Simulation summary

When interstitial Tc in diamond cubic Si [Fd-3m] (charge -1, spin 1, about Td symmetry, nucleus: Si with 4 Si at 2.36 Å, 6.08 Å from the atom with the most spin, mean of 24 alike) is calculated with HSE (remark: sensitive to the k-mesh; the isotropic part lacks core polarization), the isotropic ²⁹Si hyperfine coupling a is -2.20 MHz and the axial ²⁹Si hyperfine coupling b (A∥ = a + 2b) is -0.27 MHz.